First-principles data

Y2ZrAs3 (I4/mmm), (110)-oriented surface, 11.3 Å thick film; hybrid DFT (HSE06); electronic density of states near the Fermi level (within about 0.2 eV): 0.243 states/eV per atom
Au3GaSn (P21/m), (100)-oriented surface, 10.9 Å thick film; GAM; WF: 4.28 eV
orthorhombic YTiO3; PBE0-1/3 (remark: doubtful: differences from other cells or methods may come from unequal k-meshes, smearings or other settings); largest local spin magnetic moment μ_spin: 0.747 μB [experiment: ordered moment 0.77 μB (powder, for Ti, low temperature, neutron diffraction)]
La2YIn3Se5S (P1); SOGGA (remark: doubtful: it includes the strain energy of another functional's geometry); formation energy: -1.25 eV/atom
AgPd7 (C2/m); PET-MAD-S 1.6 (machine-learned potential); volume per atom: 15.2 Å³/atom
TiMoAl4 (I-4m2), vanadium substitutional on Mo, substitution level 1/4; DFT (r2SCAN); electronic density of states near the Fermi level (within about 0.4 eV): 0.565 states/eV per atom
Li3Lu3SeS5 (Cm); hybrid DFT (HSE06); average distance between S and its 6 nearest neighbours: 2.701 Å; average distance between Se and its 6 nearest neighbours: 2.768 Å
FeSi2 (P4/mmm); DFT-LDA; electronic density of states near the Fermi level (within about 0.4 eV): 0.427 states/eV per atom
HfW2C2 (R-3m), P substituting for C, 1 in 14; OFR2; electronic density of states near the Fermi level (within about 0.4 eV): 0.433 states/eV per atom
Sn3PtS6Te2 (Cm), neutral S vacancy defect (site 1 of 4), 24-atom simulation cell, with respect to the elemental phases; DFT-LDA (remark: doubtful: it includes the strain energy of another functional's geometry); formation energy: 2.03 eV
In4AlN3P2 (R3m), (11-20)-oriented surface, 3.7 Å thick film; BEEF-vdW; electron affinity χ: 3.97 eV
Hg2NbF6 (P-31m), neutral Nb-on-Hg antisite, 27-atom simulation cell, with respect to the elemental phases; DFT-LDA (remark: doubtful: it includes the strain energy of another functional's geometry); formation energy: 2.58 eV
TiNbMo (P3m1), Ta substitutional on Mo, substitution level 1/9; DFT (r2SCAN); electronic density of states near the Fermi level (within about 0.4 eV): 1.105 states/eV per atom
HfTa4Nb2C7 (P-1), neutral Hf-on-Nb antisite, supercell of 28 atoms; optB88-vdW; electronic density of states near the Fermi level (within about 0.4 eV): 0.295 states/eV per atom
In3AlAs4 (P3m1); DFT (PBEsol); formation energy: -0.23 eV/atom
A15 V3Ir, Ge substitutional on Ir, substitution level 1/8; MS-B86bl; electronic density of states near the Fermi level (within about 0.4 eV): 0.784 states/eV per atom